Calculated properties

| Formula | Space group | Case | Theory | Remark | Result |
|---|---|---|---|---|---|
| CoAl | Pm-3m | in uniaxial strain normal to (111), lateral lattice held | r2SCAN meta-GGA | run without spin, though a magnetic state lies lower at the highest stress | stiffness of the softest long-wavelength acoustic mode at a tensile strain of 21% 17.0 GPa |
| AlAs | No. 216 | pulled along [111] under a steady isostatic pressure of 4 GPa, otherwise free to deform, stress and strain zeroed after pressurization | r2SCAN meta-GGA | - | stiffness of the softest long-wavelength acoustic mode at a tensile strain of 17.5% 16.8 GPa |